Computed values

[PBEsol] ZnTi2N MAX phase, P replacing N (P(N)), 1 in 8: substitution energy = 3.59 eV
[PBEsol] Y4PtAl3 [Pmm2], Cu substituting for Pt, 1 in 4: N(E) within ~0.4 eV of E_F = 0.876 states/eV per atom
[r2SCAN] GaAl3N3As [P3m1]: calculated band gap E_g = 0.00 eV
[PBEsol] Ga2TiHf2 (100) [P4/mbm], 10.4 Å film: N(E) within ~0.2 eV of E_F = 1.035 states/eV per atom, spin polarization around the Fermi energy = 7.94 %, maximum local spin moment = 0.891 μ_B
[PBEsol] GaLiSeS [I2_12_12_1]: E_f = -0.96 eV/atom
[mBEEF] AgRhLa2Mg4 [Amm2]: N(E) within ~0.4 eV of E_F = 0.590 states/eV per atom
[HSE06] GaIn3Sc2N6 [C2/m], neutral In-on-Sc antisite (In(Sc)), 36-atom cell (remark: doubtful: the cells may differ in a second way, such as a distortion that only some of them made, so their differences needn't come from the stated change): calculated maximum gap around the Fermi energy = 1.579 eV, calculated HOMO-LUMO energy gap ΔE_HL = 1.579 eV
[PET-OMat-S (machine-learned potential)] ordered Ga0.2Al0.8P0.8As0.2 [Cm] (remark: without LO-TO splitting): top zone-centre optical mode = 428 1/cm
[r2SCAN] Ni2HfSi2 (100) [I4/mmm], 3.7 Å film: N(E) within ~0.2 eV of E_F = 0.508 states/eV per atom
[HSE06] Ru3WTa4 [I4/mmm], Nb replacing Ta (Nb(Ta)), 1 in 16: substitution energy = 0.26 eV
[HISS] CoTeI, neutral Co vacancy (V(Co)) in a sheet, 36-atom cell (remark: doubtful: the cells may be in different spin or electronic states, so their differences needn't come from the stated change): ionization potential = 5.56 eV
[mBEEF] Y2ZnAl [Fm-3m], (110) surface, 7.5 Å film (remark: doubtful: it includes the strain energy of another functional's geometry): surface energy γ = 1.11 J m⁻²
[HSEsol] ZnRh3W2 (110) [P4/mmm], 3.9 Å film: vacuum work function = 4.74 eV
[optB88-vdW] Pt4IrMg5 [P4/mmm], neutral Ir vacancy (V(Ir)), 40-atom cell: N(E) within ~0.4 eV of E_F = 0.304 states/eV per atom
[PBEsol+DMFT] NbCrSrBaO6 [F-43m] (remark: not the ground state): largest persistent d-electron local moment in the paramagnet = 2.891 μ_B, max. d-shell μ_inst = 3.047 μ_B
[r2SCAN] PtFe9Mn2 [P2/m], Li replacing Mn (Li(Mn)), 1 in 6 (remark: doubtful: the cell isn't fully relaxed): N(E) within ~0.4 eV of E_F = 0.665 states/eV per atom, spin polarization around the Fermi energy = -56.75 %, net spin magnetization integrated over the cell = 92.59 μ_B, maximum local spin moment = 3.453 μ_B
[PET-OMAD-S (machine-learned potential)] ordered Cd0.875Hg0.125Se0.875Te0.125 [P3m1], neutral Hg-on-Se antisite (Hg(Se)) (site 6 of 7), 48-atom cell, from the pure elements: E_f = 2.82 eV
[r2SCAN] MoV2Nb8 (100) [C2/m], 15.1 Å film: N(E) within ~0.2 eV of E_F = 1.274 states/eV per atom
[PBEsol] TiBaH4 (11-20) [R-3m], 8.6 Å film: surface energy γ = 0.01 J m⁻²
[r2SCAN] In2IrBa [R3m], Sn replacing In (Sn(In)) (site 2 of 2), 1 in 16: substitution energy = -0.34 eV
[PBEsol] ordered Mg0.5Zn1.5RhSi [P3m1], As replacing Si (As(Si)) (site 1 of 2), 1 in 8: N(E) within ~0.4 eV of E_F = 0.197 states/eV per atom
[HSE06] PtY2Si3 [Fmmm], La replacing Y (La(Y)) (next to 4 Pt and 8 Si), 1 in 8: N(E) within ~0.4 eV of E_F = 0.302 states/eV per atom
[HSE06] GaHf3O [Cmcm]: average volume per atom = 16.3 Å^3/atom
[r2SCAN] FeCoScGe2 [I-4m2], Zn replacing Fe (Zn(Fe)), 1 in 5: N(E) within ~0.4 eV of E_F = 0.649 states/eV per atom
[optPBE-vdW] gadolinium oxyorthosilicate (Gd2SiO5) [P2_1/c], Sm replacing Gd (Sm(Gd)) (9-fold site), 1 in 8: net spin magnetization integrated over the cell = 54 μ_B, maximum local spin moment = 6.778 μ_B
[SevenNet-0 (machine-learned potential)] plutonium tribromide (PuBr3) [Cmcm], isolated sheet, 1 layer (remark: doubtful: it includes the strain energy of another functional's geometry): E_f = -1.76 eV/atom
[r2SCAN] NbHf3CN2 [Imm2], neutral C vacancy (V(C)), 35-atom cell: average outward displacement of the defect's nearest neighbors = 0.073 Å, displacement d_max of the most displaced host atom = 0.131 Å
[PBEsol+DMFT] V3Te [Pm-3n], Ta replacing vanadium (Ta(V)), 1 in 24: largest persistent d-electron local moment in the paramagnet = 0.169 μ_B, max. d-shell μ_inst = 1.905 μ_B
[PBEsol] ordered In0.75Al0.25Sb [Fmm2]: average volume per atom = 33.2 Å^3/atom
[PBEsol] MgV4GaC2 [P-6m2]: B_0 = 151 GPa
[HSE06] cubic FeBaO3, Ga replacing Fe (Ga(Fe)), 1 in 7 (remark: doubtful: it includes the strain energy of another functional's geometry): substitution energy = -0.33 eV
[r2SCAN] Al4AsPSb2 [C2]: average volume per atom = 25.3 Å^3/atom